Simulation summary

DFT (r2SCAN) predicts that WAlSi (P3212) has a minimum Al–Si interatomic distance of 2.57 Å and a minimum W–Si interatomic distance of 2.59 Å.
DFT (r2SCAN) predicts that tetragonal Pd7MgSb2As2 (#139) has an orbital-resolved DOS at EF for Pd 4d (eV⁻¹ per Pd atom) of 0.23, an orbital-resolved DOS at EF for Sb 5s (eV⁻¹ per Sb atom) of 0.064, an orbital-resolved DOS at EF for Sb 5p (eV⁻¹ per Sb atom) of 0.51, an orbital-resolved DOS at EF for As 4s (eV⁻¹ per As atom) of 0.030 and an orbital-resolved DOS at EF for As 4p (eV⁻¹ per As atom) of 0.60.
DFT (r2SCAN) predicts that monoclinic Pa2AlMnO8 (#12) has a mean atoms-in-molecules (AIM) charge on Mn of 1.80 e, a mean atoms-in-molecules (AIM) charge on Al of 2.58 e, a mean atoms-in-molecules (AIM) charge on Pa of 3.00 e and a mean atoms-in-molecules (AIM) charge on O of -1.30 e.
r2SCAN+U gives rhombohedral TiMnBa2O6 (#166) a mean atoms-in-molecules (AIM) charge on Ba of 1.60 e, a mean atoms-in-molecules (AIM) charge on Mn of 1.98 e, a mean atoms-in-molecules (AIM) charge on Ti of 2.31 e and a mean atoms-in-molecules (AIM) charge on O of -1.25 e.